{"compound": "anatase TiO2", "system": "started as C2/c", "method": "DFT (LDA)", "total energy with respect to the anatase phase [meV/atom]": 0.000}